## fcc iridium (Fm-3m, no. 225)
LDA results
DOS within ~0.4 eV of EF: 0.945 states/eV per atom

## wurtzite boron nitride, (10-10) surface, t_film = 8.8 Å
GLLB-SC results
computed energy band gap: 6.23 eV
measured: bulk BN (hexagonal, P63/mmc): band gap 6.4 eV (approximate)

## Sc4AlInN6 (C2/m), (010) surface, 9.4 Å film
PBEsol results
electron affinity (EA): 2.62 eV

## K3CO3F (R-3c), neutral F vacancy, 32-atom cell, from the pure elements
PBEsol+D3 results
remark: doubtful: it includes the strain energy of another functional's geometry
defect formation enthalpy ΔHf: 6.80 eV

## scheelite-type calcium selenate
HSE06@PBE results
computed largest energy gap near the Fermi level: 5.494 eV
computed energy gap between occupied and unoccupied states: 5.494 eV

## ScIn3O6 (Pc, no. 7)
r2SCAN results
enthalpy of mixing ΔH_mix from the Pbcn end members In2O3 and Sc2O3: 10.88 meV/atom

## Cu2InAlO4 (R-3m, no. 166), (11-20) surface, t_film = 7.7 Å
RPBE+D3 results
remark: doubtful: it includes the strain energy of another functional's geometry
γ_surf: 0.93 J m⁻²

## lanthanum yttriate (R32, no. 155), (10-10) surface, t_film = 6.9 Å
WC results
electron affinity (EA): 1.10 eV